SrMgCuZn (R3m) was studied in MACE-MPA-0 (machine-learned potential), where its E_form equals -0.1 eV per atom.
monoclinic LaYTa2O8 (C2) was studied in MACE-MPA-0 (machine-learned potential), where its E_form equals -3.4 eV per atom.